Sn₄YYb (Amm2) / phonons alone in PBEsol, at 300 K / 300 K mean free path of conduction electrons: 7.3 nm